DFT results

- Ga₂InB₂As₅ (R3m, #160), in the InGa₂B₂P₅ lattice: r2SCAN avg. NN distance r_NN 2.169 Å, mean first-shell distance at the As site 2.204 Å
- CdRu₂Sc₃ (P4/mmm, #123): PBEsol (remark: doubtful) D(E) averaged from about 0.2 eV below to about 0.2 eV above E_F 0.654 states/eV per atom
- Ir₂MoZr₃ (Cmmm, #65), in the Ti₃MoIr₂ lattice: MS2 D(E) averaged from about 0.2 eV below to about 0.2 eV above E_F 0.435 states/eV per atom
- Mo₂Ta₂GeSi (P4mm, #99): HSE06 cell volume per atom 16 A^3/atom
- Al₅PSb₄ (I4̄, #82), (001) biaxial strain, ε = -1.2%: r2SCAN lattice parameter a 9.420 Å, c-axis lattice parameter 6.104 Å, density 4.003 g cm⁻³, avg. NN distance r_NN 2.521 Å, smallest first-neighbour distance of aluminum 2.393 Å, longest Al bond length in the first coordination shell 2.669 Å
- Ga₃InP₂As₂ (R3m, #160): PBEsol softest optical mode frequency at q = 0 (negative if unstable) 40.45 cm-1
- AgCNS (R3m, #160): r2SCAN enthalpy of formation 0.2 eV per atom [expt.: AgCNS (C2/c): formation enthalpy 21 kcal/mol, or 0.228 eV/atom]
- Al₃Ru₂Ti (Pm, #6): r2SCAN mean first-shell distance at the Ru site 2.716 Å
- RbGaSbH (P3m1): r2SCAN+D3(BJ) (remark: doubtful: it includes the strain energy of another functional's geometry) enthalpy of formation -0.4 eV per atom
- Ti₂HfS₃ (P6̄2c, #190): HSE06 D(E) averaged from about 0.4 eV below to about 0.4 eV above E_F 0.113 states/eV per atom, shear modulus (VRH average) 107.2 GPa, Young's modulus E in the Hill approximation 262.1 GPa, maximum zone-centre vibrational frequency of the computational cell 393.2 cm-1, mixing energy relative to TiS and HfS in the P6̄m2 structure 17.80 meV/atom, polycrystalline Poisson's ratio ν (Hill average) 0.222
- Mn2GeSe4 (I-42m): PBEsol+U calculated direct band gap 1.478 eV
- MgRuCoSi (F-43m): SevenNet-0 (machine-learned potential) enthalpy of formation -0.3 eV per atom
- Mg3Ga2O6 (R3m), -2.4% biaxial strain in the (0001) plane: r2SCAN calculated energy gap 3.6 eV
- YCo3B2 (P6/mmm), at 10 GPa: r2SCAN ΔV/V_0 -4.077 %
- Al₂Ga₄As₅P (Cm, #8): optPBE-vdW cell volume per atom 23 A^3/atom
- Ru₃Pt₃GeSi₂ (P6̄2m, #189): PET-OMAD-S (machine-learned potential) (remark: without LO-TO splitting) ω_max(Γ) 441 cm-1
- Mg2HfO4 (C2/m), -2.25% biaxial strain in the (100) plane: r2SCAN50 calculated direct band gap 8.904 eV
- VGeP (I4mm, #107): HSE06 (remark: without LO-TO splitting) ω_max(Γ) 357 cm-1
- Zn₂SSe (P3m1, #156), at 1 GPa: DD-r2SCANH calculated energy gap 3.1 eV
- stannite Cu2ZnGeS4 (I-42m): HISS softest optical mode frequency at q = 0 (negative if unstable) 86.72 cm-1
- SnPb3SSe3 (R3m): HSE06 calculated energy gap 0.3 eV
- Au₅ZrP (P4/mmm, #123): PBEsol calculated energy gap 0.0 eV
- Zn₂AgY₃ (P4/mmm, #123): vdW-DF2 calculated energy gap 0.0 eV
- CsSnSb (P3m1): TM (remark: doubtful: the gap is so narrow that the bands may be inverted) electron effective mass 0.45 m_0